short-circuited TiN(111)/Hf0.5Zr0.5O2(001)/TiN(111) capacitor with a polar Pca2_1 film and Ti-terminated electrodes, 8 cation planes thick, ordered alloy, rock-salt TiN strained to fit the film, single domain, polarization counted from cubic fluorite, with Al in place of all the outermost cations and 1/2 O removed for each outermost cation at its top interface, polarized toward the top interface, at the interface that the polarization points toward by r2SCAN+rVV10 (remark: not checked against measurements; an interface reacted) → number of contacts from film O to electrode Ti, normalized by interface area 11.4 per nm², minimum distance between O in the film and Ti in the electrode 2.05 Å, ⟨d⟩ of O(film)–Ti(electrode) contacts 2.10 Å, number of contacts from film Al to electrode Ti, normalized by interface area 18.9 per nm², minimum distance between Al in the film and Ti in the electrode 2.68 Å, ⟨d⟩ of Al(film)–Ti(electrode) contacts 2.98 Å